Computed values

Crystal; Symmetry; System; Functional; Calculated band gap E_g [eV]; experiment
ZnHgBr₄ (zinc mercury bromide); -; isolated sheet; PBEsol; 2.0; -
trigonal GaAlSb₂ (gallium aluminum antimonide); P3m1; -; GLLB-SC; 0.5; -
Zr3Mn3Bi2; R32; spins ferromagnetic; r2SCAN; 0.0; -
monoclinic TiHfSe₂Te₂; Pm; -; WC; 0.0; -
trigonal Li-Pb-Al compound Li₆Pb₅Al; P3m1; -; PBE; 0.0; -
trigonal CdZnSeTe; P3m1; on the lattice of MgZnSeTe; GW (G0W0 from PBE); 1.6; -
willemite-II Si₃N₄; I-43d; -3% biaxial strain in the (111) plane; BLYP; 4.1; unstrained Si3N4 (amorphous): band gap 5.0 eV (approximate value)
hexagonal Y₂Si₃O₉; P6₃/mcm; -; HSE06@PBE; 6.6; -
trigonal Hg₂Zn₂S₃Se; P3m1; -; PBE; 0.2; -
anatase-type SnO2; I41/amd; on the lattice of ZrO2; PBE; 1.5; SnO2 (P42/mnm): band gap 3.7 eV (n-type)
monoclinic Pb₂TeS₅; C2/c; -; HSE06@PBE; 0.9; -
rhombohedral Ta₂SiS₂; R-3m; -1.5% biaxial strain in the (0001) plane; PBE; 0.0; -